Formula & Case & Theory & Remark & Result \\
\hline
bare amorphous InGaZnO4 & surface Zn atom (bonded to 3 O, and to O of the adsorbate; 1.6 Å below the adsorbate-free surface's top heavy atom) beside intact adsorbed CoCp(CO)2, coverage 0.86 per nm² & r2SCAN+rVV10 & one small patch, and a learned potential made the glass; a bond of the surface opens & min. Zn-O bond distance 1.93 angstrom; Zn-O bond length (max) 2.05 angstrom; interatomic distance of the Zn-O bond (substrate to adsorbate) 2.02 angstrom \\
clean wurtzite ZnO(10-10) & surface Zn atom (bonded to 3 O, and to Cl of the adsorbate; level with the adsorbate-free surface's top heavy atom; one of 2 alike) beside the adsorbed product of the step MoO2Cl2 → MoO2Cl* + Cl*, coverage = 0.75/nm2 & r2SCAN+rVV10 & the product may have lower forms & min. Zn-O bond distance 1.94 angstrom; Zn-O bond length (max) 2.05 angstrom; interatomic distance of the Zn-Cl bond (substrate to adsorbate) 2.35 angstrom \\